Calculated properties

initially bare Ag(111), after adsorbing 4.6 Cl per nm², 0.86 nm² cell by r2SCAN+rVV10 => mean Bader charge (added Cl bonded to 3 Ag, in an fcc hollow) -0.52 e, mean Cl-Ag bond length (added Cl bonded to 3 Ag, in an fcc hollow) 2.612 Å
initially bare Ru(10-10), after adsorbing 2.2 Br per nm², 0.92 nm² cell by r2SCAN+rVV10 (remark: its electronic state is in doubt; r2SCAN+rVV10's magnetism here may be an artefact) => mean Bader charge (added Br bonded to 2 Ru) -0.38 e, mean Br-Ru bond length (added Br bonded to 2 Ru) 2.522 Å
I-covered InP(110) at a coverage of 5.4 I atoms/nm², starting from the clean surface, 1.47 nm² cell by r2SCAN+rVV10 (remark: a rebuilt layer, which a real surface needn't reach) => mean Bader charge (added I bonded to 2 In) -0.40 e, mean I-In bond length (added I bonded to 2 In) 2.872 Å
initially bare Pd(111), after adsorbing 5.1 Cl per nm², 0.79 nm² cell by r2SCAN+rVV10 (remark: its electronic state is in doubt; r2SCAN+rVV10's magnetism here may be an artefact) => mean Bader charge (added Cl bonded to 3 Pd, in an fcc hollow) -0.40 e, mean Cl-Pd bond length (added Cl bonded to 3 Pd, in an fcc hollow) 2.455 Å
O-covered Rh(111) at a coverage of 4.0 O atoms/nm², starting from the clean surface, 0.75 nm² cell by r2SCAN+rVV10 (remark: r2SCAN+rVV10's magnetism here may be an artefact) => mean Bader charge (added O bonded to 3 Rh, in an fcc hollow) -0.79 e, mean O-Rh bond length (added O bonded to 3 Rh, in an fcc hollow) 1.980 Å
O-covered GaAs(110) at a coverage of 0.7 O atoms/nm², starting from the clean surface, 1.35 nm² cell by r2SCAN+rVV10 (remark: a rebuilt layer, which a real surface needn't reach) => mean Bader charge (added O bonded to 3 Ga) -1.28 e, mean O-Ga bond length (added O bonded to 3 Ga) 1.972 Å
diamond(111), with one H on each top C atom, after adsorbing 4.6 H per nm², 0.88 nm² cell by r2SCAN+rVV10 (remark: a rebuilt layer, which a real surface needn't reach) => mean Bader charge (added H bonded to 1 C) 0.00 e, mean H-C bond length (added H bonded to 1 C) 1.061 Å
H-covered Mo(100) at a coverage of 7.6 H atoms/nm², starting from the clean surface, 0.79 nm² cell by r2SCAN+rVV10 (remark: r2SCAN+rVV10's magnetism here may be an artefact) => mean Bader charge (added H bonded to 2 Mo) -0.47 e, mean H-Mo bond length (added H bonded to 2 Mo) 1.892 Å